DFT results

AM05 run on Pb₃S₂Br₂ (space group C2/m) finished: me* = 0.31 m_0
r2SCAN meta-GGA run on ordered Ga₀.₅Al₀.₅P₀.₅Sb₀.₅ (space group Pmm2) finished: me* = 0.16 m_0
DFT (PBEsol) run on ordered In₀.₅Ga₀.₅BN₂ (space group I4̄2m) finished: me* = 0.28 m_0
r2SCAN meta-GGA run on BaCaAg2AsP (space group C2/m) (remark: doubtful) finished: me* = 0.65 m_0